compound & system & functional & remark & N 1s BE (vs. E_vac of the adsorbate-free surface, one-point calibration to experiment) [eV] & N 1s relative binding energy (substrate line set to zero) [eV] \\
\hline
NH2/NH-terminated β-Si3N4(0001) with 6.0 NH2 nm⁻² and 6.0 NH nm⁻² & N atom (in C7H14HfN3; bonded to 2 H, N and Hf; donating an H bond to N) of the adsorbed product of the step N-Hf(C5H5)(NMe2)2* + N2H4 → N-Hf(C5H5)(NMe2)(NHNH2)* + HNMe2 (earlier: HfCp(NMe2)3 binds at N-H and loses NMe2 as HNMe2), adsorbed at an areal density of 0.67/nm² & PBEsol ΔSCF on r2SCAN+rVV10 geometries & its lab check passed, but had no case like this; the product may have lower forms & 404.65 & 4.10 \\